Simulation summary

According to r²SCAN, FrSr2AtO6 [R3] has a hole mass (in the ab plane) of 13 m_e and a hole mass (along c) of 22 m_e. According to r²SCAN, tetragonal Sc<sub>3</sub>ZrO [P4/mmm] has a plasma frequency of 2.34 eV, a rms Fermi velocity of 1.95 ×10⁵ m/s, a resistivity times mean free path of 18.9 ×10⁻¹⁶ Ω m², a lowest plasma frequency of 2.22 eV, a highest plasma frequency of 2.56 eV and a resistivity times mean free path along best axis of 16.7 ×10⁻¹⁶ Ω m². According to r²SCAN, orthorhombic LaAuGa<sub>2</sub>Al [Imm2] has a colour CIELAB (L*) of 81, a colour CIELAB (a*) of 1, a colour CIELAB (b*) of 3 and a colour CIELAB (C*) of 3. According to r²SCAN, orthorhombic Gd<sub>2</sub>ReB<sub>6</sub> [Pbam] has a plasma frequency of 2.18 eV, a rms Fermi velocity of 2.92 ×10⁵ m/s, a resistivity times mean free path of 33.5 ×10⁻¹⁶ Ω m², a lowest plasma frequency of 1.45 eV, a highest plasma frequency of 2.96 eV and a resistivity times mean free path along best axis of 19.1 ×10⁻¹⁶ Ω m². According to r²SCAN+rVV10 shifted to the HSE06 gap, GaRhO3 [Cmc21] has a refractive index at long wavelengths of 2.36, an electronic permittivity of 5.55, a refractive index at 589 nm of 2.46, a birefringence at long wavelengths of 0.165, a birefringence at 589 nm of 0.187 and a Abbe number of 16. According to r²SCAN+rVV10, tetragonal AgCuZnSiTe<sub>4</sub> [I-4] has a field gradient Vzz (Te) of 41.4 ×10²¹ V/m² and a field gradient's asymmetry (Te) of 0.51. Experimentally, BaPo (Fm-3m) has a density of 6.3 g/cm³ (halite type). At the r²SCAN+rVV10 level, BaPo [Fm-3m] shows a shear modulus of 16.9 GPa, a Young's modulus of 42.5 GPa, a Poisson ratio of 0.26, a density of 6.30 g/cm³, a hydrostatic bulk modulus of 29.3 GPa and a universal anisotropy index of 1.7. According to r²SCAN, hexagonal Mg<sub>3</sub>RuAg<sub>2</sub>In<sub>3</sub> [P-62m] has a field gradient Vzz (Mg) of 0.57 ×10²¹ V/m², a field gradient's asymmetry (Mg) of 0.96, a quadrupole coupling size (Mg) of 2.75 MHz, a highest NQR line (Mg) of 0.734 MHz, a field gradient Vzz (Ru) of 3.04 ×10²¹ V/m² and a field gradient's asymmetry (Ru) of 0.00.